First-principles data

According to PBEsol on HSE06 geometries, a Rh substitutional on Ge in rutile germanium(IV) oxide in P4_2/mnm (charge 0, spin 1/2, about D2h symmetry, nucleus: Ge with 6 O at 1.88 to 1.91 Å, 3.44 Å from the atom with the most spin, mean of 4 alike) has a ⁷³Ge quadrupolar coupling constant of 14.1 MHz and an atomic spin population (Voronoi partitioning) of 0.000 electrons.